Task: estimate the r2SCAN molecular dynamics result for the recoil ejection of Br from the surface of initially clean a-InGaZnO4 carrying 3.4 HBr per square nanometre (momentum imparted along the outward normal to the topmost atom, Br, held to the surface by 1 Br-In bond, 1.16 nm² surface cell at 0 K) (remark: not checked against measurements; a learned potential made the glass).
Answer: outward kinetic energy of escaped bromine (estimated, 5.586 eV recoil) 1.31 eV

Task: estimate the r2SCAN molecular dynamics result for the recoil ejection of Br from the surface of Br-modified Mo(110) (7.2 Br nm⁻² added to the bare surface) (0.84 nm² slab at 0 K, outermost Br launched along the outward normal, 3 bonds to substrate Mo) (remark: not checked against measurements).
Answer: outward kinetic energy of escaped bromine (estimated, 4.202 eV recoil) 0.22 eV and outward kinetic energy of escaped bromine (estimated, 5.535 eV recoil) 1.58 eV